With LAK with a full core hole on r2SCAN geometries, we obtain for an O atom (of a hydroxyl; neighbours Zn at 1.92 Å (which has 4 O), Zn at 2.01 Å (4 O), In at 2.45 Å (6 O); H at 0.988 Å; 0.99 Å from the defect) at interstitial H (charge +1; as a hydroxyl; nearest metals Zn at 2.3 Å, Zn at 2.5 Å, Ga at 2.5 Å, In at 2.9 Å and Ga at 3.0 Å) in amorphous In-Ga-Zn oxide (In:Ga:Zn = 1:1:2) (remark: such values missed their lab check; a learned potential made the glass) a chemical shift of the O K absorption edge onset vs. the same atom with the defect absent of 2.30 eV and an O K-edge absorption centroid shift relative to the same atom without the defect of 0.81 eV.
Calculations on an O atom (neighbours In at 2.05 Å (which has 5 O), In at 2.06 Å (4 O), In at 2.17 Å (5 O); 3.0 Å from the defect) at an O vacancy (charge +2; the missing O was bonded to 2 In, 1 Ga and 1 Zn; nearest metals In at 2.4 Å, In at 2.5 Å, Zn at 2.5 Å, Ga at 2.9 Å and Ga at 3.4 Å) in amorphous InGaZnO₄ quenched at 3 K/ps with r2SCAN with a full core hole (remark: such values missed their lab check; a learned potential made the glass) yield a chemical shift of the O K absorption edge onset vs. the same atom with the defect absent of -0.68 eV and an O K-edge absorption centroid shift relative to the same atom without the defect of 0.00 eV.
With r2SCAN with a full core hole, we obtain for an O atom (neighbours Ga at 1.85 Å (which has 4 O), Ga at 1.87 Å (4 O), Zn at 1.99 Å (3 O); 2.55 Å from the defect) at an O vacancy (charge 0; the missing O was bonded to 1 In, 2 Ga and 1 Zn; nearest metals In at 1.4 Å, Ga at 1.8 Å, Zn at 2.5 Å, Ga at 2.5 Å and Ga at 3.5 Å) in amorphous phase of In-Ga-Zn-O with 1:2:1 cation stoichiometry (remark: such values missed their lab check; a learned potential made the glass) a chemical shift of the O K absorption edge onset vs. the same atom with the defect absent of -0.06 eV and an O K-edge absorption centroid shift relative to the same atom without the defect of 0.03 eV.
Calculations on an O atom (neighbours Zn at 2.02 Å (which has 4 O), Zn at 2.04 Å (4 O), Zn at 2.05 Å (4 O), In at 2.20 Å (5 O); 2.07 Å from the defect) at an O vacancy (charge +2; the missing O was bonded to 1 In and 3 Zn; nearest metals Zn at 1.9 Å, In at 2.6 Å, Zn at 2.7 Å, Zn at 2.7 Å and Zn at 3.1 Å) in a-In-Zn-O (cation ratio In:Zn = 1:3) with r2SCAN with a full core hole (remark: such values missed their lab check; a learned potential made the glass) yield a chemical shift of the O K absorption edge onset vs. the same atom with the defect absent of 0.52 eV and an O K-edge absorption centroid shift relative to the same atom without the defect of -0.39 eV.
Calculations on an O atom (neighbours Ga at 1.88 Å (which has 4 O), In at 2.05 Å (5 O), In at 2.06 Å (5 O); 2.43 Å from the defect) at an O vacancy (charge 0; the missing O was bonded to 3 In and 1 Zn; nearest metals Zn at 1.8 Å, In at 2.1 Å, In at 2.6 Å, In at 2.7 Å and Ga at 3.1 Å) in amorphous phase of In-Ga-Zn-O with 4:2:3 cation stoichiometry with r2SCAN with half a core hole (remark: such values missed their lab check; a learned potential made the glass) yield a chemical shift of the O K absorption edge onset vs. the same atom with the defect absent of -0.28 eV and an O K-edge absorption centroid shift relative to the same atom without the defect of 0.13 eV.
With r2SCAN with half a core hole, we obtain for an O atom (of a hydroxyl; neighbours Zn at 1.96 Å (which has 4 O), Zn at 2.03 Å (5 O), Zn at 2.07 Å (5 O); H at 1.017 Å; 1.02 Å from the defect) at interstitial H (charge +1; as a hydroxyl; nearest metals Zn at 2.2 Å, Zn at 2.4 Å, Zn at 2.5 Å, In at 2.6 Å and In at 2.7 Å) in amorphous In-Zn oxide (In:Zn = 1:1) (remark: such values missed their lab check; a learned potential made the glass; includes a lasting rearrangement of the glass) a chemical shift of the O K absorption edge onset vs. the same atom with the defect absent of 2.36 eV and an O K-edge absorption centroid shift relative to the same atom without the defect of 1.41 eV.
Calculations on an O atom (neighbours In at 2.08 Å (which has 5 O), In at 2.16 Å (6 O), In at 2.19 Å (5 O), In at 2.33 Å (6 O); 2.54 Å from the defect) at an O vacancy (charge 0; the missing O was bonded to 3 In and 1 Zn; nearest metals Zn at 1.6 Å, In at 2.0 Å, In at 2.2 Å, In at 2.4 Å and In at 3.6 Å) in amorphous In-Ga-Zn oxide (In:Ga:Zn = 5:1:3) with r2SCAN with a full core hole (remark: such values missed their lab check; a learned potential made the glass; it may ionize in a larger cell) yield a chemical shift of the O K absorption edge onset vs. the same atom with the defect absent of -0.35 eV and an O K-edge absorption centroid shift relative to the same atom without the defect of -0.13 eV.
Calculations on an O atom (neighbours Zn at 1.95 Å (which has 4 O), Zn at 2.03 Å (4 O), Zn at 2.10 Å (4 O), In at 2.12 Å (4 O); 2.12 Å from the defect) at an O vacancy (charge +2; the missing O was bonded to 2 In and 2 Zn; nearest metals Zn at 2.0 Å, Zn at 2.4 Å, In at 2.4 Å, In at 2.7 Å and Zn at 3.0 Å) in amorphous In-Ga-Zn oxide (In:Ga:Zn = 5:1:6) with LAK with a full core hole on r2SCAN geometries (remark: such values missed their lab check; a learned potential made the glass) yield a chemical shift of the O K absorption edge onset vs. the same atom with the defect absent of -0.06 eV and an O K-edge absorption centroid shift relative to the same atom without the defect of -0.11 eV.